Calculated properties

Within a collision-limit estimate on ωB97M-V//PBE0-D3(BJ), the gas-phase reaction SiMe3Et → SiMe3 + Et (remark: not checked against measurements) is found to have an upper bound on log10(k∞/s⁻¹) at 200 °C of -21.8, an upper bound on log10(k∞/s⁻¹) at 300 °C of -14.5 and an upper bound on log10(k∞/s⁻¹) at 400 °C of -9.5.
Within a collision-limit estimate on CCSD(T)//PBE0-D3(BJ), the gas-phase reaction RhCp(cod) → RhCp + cod (cod: 1,5-cyclooctadiene) (remark: not checked against measurements) is found to have an upper bound on log10(k∞/s⁻¹) at 200 °C of -22.4, an upper bound on log10(k∞/s⁻¹) at 300 °C of -15.0 and an upper bound on log10(k∞/s⁻¹) at 400 °C of -9.8.